DFT results

## Co8Fe4Si3Ge (Pm-3m)
LAK results
calculated band gap: 0.00 eV

## MgH2OCl2 (Pnma)
HSE results
calculated band gap: 6.93 eV

## Ti-In compound Ti8In (I4/mmm), (001) face, 5.9 Å thick film
SG4 results
calculated band gap: 0.00 eV

## BaBiFS2 (P4/nmm), (100) face, 4.2 Å thick film
HISS+SOC results
calculated band gap: 2.47 eV

## NbSn2S6 (R-3), sheet, 1 layer
HSE06+D3(BJ) results
calculated band gap: 0.00 eV

## Mg3Ir2Ag (P4/mmm)
MS-PBEl results
calculated band gap: 0.00 eV

## HfTiSi (P-62m)
HISS results
calculated band gap: 0.00 eV

## Cd3Zn2TeSe4 (Cm)
GGA-PBEsol results
calculated band gap: 0.43 eV